Computed values

CuBe2GaTe4 in I-42m, interstitial H
functional: the study of a defect (r2SCAN, against HSE06's band edges)
E_form (mid-gap Fermi level, growth conditions favoring the defect): 1.80 eV

chalcopyrite AgAlS2 in I-42d, P on S's site
functional: the study of a defect (r2SCAN+rVV10, against HSE06's band edges)
E_form (mid-gap Fermi level, growth conditions favoring the defect): 1.31 eV

PrErO3 in Pnma, interstitial H
functional: the study of a defect (r2SCAN, against HSE06's band edges)
E_form (mid-gap Fermi level, growth conditions favoring the defect): 1.27 eV

hexagonal gallium telluride, hydrogen interstitial defect (H_{i})
functional: the study of a defect (r2SCAN+rVV10, against HSE06's band edges)
E_form (mid-gap Fermi level, growth conditions favoring the defect): 1.52 eV

beryllium telluride in F-43m, No. 216, hydrogen interstitial defect (H_{i})
functional: the study of a defect (r2SCAN+rVV10, against HSE06's band edges)
E_form (mid-gap Fermi level, growth conditions favoring the defect): 1.94 eV

magnesium zinc oxide (Mg3Zn2O5) in C2/m, No. 12, chromium incorporated on the magnesium sublattice (CrMg)
functional: the study of a defect (r2SCAN, against HSE06's band edges)
E_form (mid-gap Fermi level, growth conditions favoring the defect): -0.21 eV

S7Se48 in C2, No. 5, hydrogen interstitial defect (H_{i})
functional: the study of a defect (r2SCAN+rVV10, against HSE06's band edges)
E_form (mid-gap Fermi level, growth conditions favoring the defect): 1.25 eV

cadmium zinc sulfide (CdZn3S4) in Pmn21, No. 31, phosphorus incorporated on the sulfur sublattice (PS)
functional: the study of a defect (r2SCAN+rVV10, against HSE06's band edges, with one trapped carrier's self-interaction removed)
E_form (mid-gap Fermi level, growth conditions favoring the defect): 0.83 eV